Simulation summary

Crystal, Symmetry, System, Functional, Remark, Volume per atom [Å³/atom]
BaSrSi4, P6/mmm, -, DFT-r2SCAN, -, 23.8
BBrH5N, Cmc21, -, r²SCAN+rVV10, -, 10.6
InMn3Pd4, I4/mmm, at a pressure of 8 GPa, DFT (LDA), not the ground state, 13.8
CSiZr2, P63/mmc, -, MACE-MPA-0 (machine-learned potential), -, 16.2
Re2STe7V2, P3m1, -, r²SCAN+rVV10, -, 24.8
Li2HgGeS3Se, Cc, -, DFT-HSE06, -, 22.4
Fe3Ni4Pt, C2/m, biaxially strained by -4.5% in the (010) plane, DFT-PBEsol, -, 11.0
HfO2Se2Zr, Pmm2, at a pressure of 8 GPa, MACE-MPA-0 (machine-learned potential), -, 18.7